Task: estimate the r2SCAN+rVV10 result for V3Tc3MnRu (R-3m).
Answer: maximum atomic magnetic moment μ_max 3.20 μB, net magnetization 0.34 T, magnitude of the spin polarization at the Fermi level 44 % and energy by which FM order is favored over the best competing order 147.5 meV per magnetic atom

Q: What does DFT (r2SCAN) give for Fe4PS3 (P4mm, #99)?
A: The maximum atomic magnetic moment μ_max is 2.84 μB, the net magnetization is 0.00 T, the magnitude of the spin polarization at the Fermi level is 0.00 % and the energy by which FM order is favored over the best competing order is -353.9 meV per magnetic atom.